Simulation summary

With RPA@r2SCAN, we obtain for SnCuNi2 (P4/mmm) a formation energy of -0.2 eV/atom.